Formula & Symmetry & measured & Functional & Result \\
\hline
Ge3Te2S6 & Cccm, orthorhombic & - & r2SCAN+rVV10 & mass density 3.53 g/cc; decomposition energy (negative if stable) 74 meV/atom; crystal binding energy relative to isolated atoms 3.49 eV atom⁻¹; density of states at the Fermi level 0.10 per eV per atom \\
Mo3Al2Ge4 (molybdenum aluminum germanide) & C2, monoclinic & - & r²SCAN & mass density 7.81 g/cc; decomposition energy (negative if stable) 6 meV/atom; crystal binding energy relative to isolated atoms 4.62 eV atom⁻¹; density of states at the Fermi level 0.51 per eV per atom \\
Fe2Al & P-3m1 & - & revTPSS & mass density 6.46 g/cc; density of states at the Fermi level 0.50 per eV per atom \\
intermetallic KZrBi & P4/nmm, tetragonal & - & r²SCAN & mass density 5.64 g/cc; decomposition energy (negative if stable) 85 meV/atom; crystal binding energy relative to isolated atoms 3.34 eV atom⁻¹; density of states at the Fermi level 0.60 per eV per atom \\
TbAl2C2 (terbium aluminum carbide) & P-3m1, trigonal & - & r²SCAN & mass density 6.12 g/cc; decomposition energy (negative if stable) 20 meV/atom; density of states at the Fermi level 0.19 per eV per atom \\
WFeGe (tungsten iron germanide) & F-43m, cubic & - & r²SCAN & mass density 11.88 g/cc; decomposition energy (negative if stable) 75 meV/atom; crystal binding energy relative to isolated atoms 5.46 eV atom⁻¹ \\
CsRbCdSnTe4 & Fdd2, orthorhombic & - & r2SCAN+rVV10 & mass density 4.85 g/cc; decomposition energy (negative if stable) 37 meV/atom; crystal binding energy relative to isolated atoms 2.83 eV atom⁻¹ \\
LaOBr & P4/nmm & density 6.11 g/cm³ (PbFCl type, X-ray density from lattice constants, X-ray diffraction) & r²SCAN & mass density 5.94 g/cc; decomposition energy (negative if stable) -161 meV/atom; crystal binding energy relative to isolated atoms 6.00 eV atom⁻¹ \\
magnesium antimonide & P-3m1, trigonal & density 4.088 g/cm³ (298 K) & optB86b-vdW & mass density 4.02 g/cc; decomposition energy (negative if stable) -72 meV/atom \\
Ti2NbPt3Al2Ge & Imm2, orthorhombic & - & r²SCAN & mass density 9.24 g/cc; decomposition energy (negative if stable) 73 meV/atom; crystal binding energy relative to isolated atoms 5.74 eV atom⁻¹; density of states at the Fermi level 0.80 per eV per atom \\
SnSiTe2 & Cm, monoclinic & - & r²SCAN & mass density 5.70 g/cc; decomposition energy (negative if stable) 211 meV/atom; crystal binding energy relative to isolated atoms 3.09 eV atom⁻¹ \\
Ag4Bi2O5 & Pnna & - & r2SCAN+rVV10 & mass density 8.79 g/cc; decomposition energy (negative if stable) 7 meV/atom; crystal binding energy relative to isolated atoms 3.61 eV atom⁻¹ \\
PdPtSe2 (palladium platinum selenide) & Pmmm, orthorhombic & - & r2SCAN+rVV10 & mass density 8.89 g/cc; decomposition energy (negative if stable) 53 meV/atom; crystal binding energy relative to isolated atoms 4.32 eV atom⁻¹ \\
Tm3Ni2TaO9 (thulium nickel tantalum oxide) & P21/c, monoclinic & - & r2SCAN+U & mass density 9.34 g/cc; decomposition energy (negative if stable) 29 meV/atom \\
tetragonal PdBi2 & - & density 11.87 g/cm³ (β, X-ray density) & rev-vdW-DF2 & mass density 11.67 g/cc; decomposition energy (negative if stable) 30 meV/atom; density of states at the Fermi level 0.44 per eV per atom \\
BaIr2 & Fd-3m & - & r²SCAN & mass density 14.19 g/cc; crystal binding energy relative to isolated atoms 5.55 eV atom⁻¹; density of states at the Fermi level 0.695 per eV per atom \\